| compound | symmetry | case | method | remark | fraction of the mode's kinetic energy localized on the defect's Be atom | fraction of the mode's kinetic energy on one O atom 1.60 Å from the defect Be atom | fraction of the mode's kinetic energy on one O atom 1.61 Å from the defect Be atom |
|---|---|---|---|---|---|---|---|
| β-gallium(III) oxide | C2/m | Be–S defect pair (Be_Ga–S_O), charge +1, at a 4-fold site of Ga and a 3-fold site of O, C1 symmetry, local vibrational mode: the only one | r²SCAN | may lie within the host's longitudinal optical band | 0.61 | 0.17 | 0.08 |